{"compound": "zincblende indium(III) phosphide", "system": "P self-interstitial, charge +1, atom: P with 2 P at 2.22 Å and 1 In at 2.46 Å, part of the defect", "method": "PBEsol ΔSCF on r²SCAN geometries", "remark": "such values missed their lab check, which had only other elements; one k-point can split like atoms by about 0.3 eV", "E_B(P 2p) − E_B(P 2p, perfect crystal) [eV]": 0.80}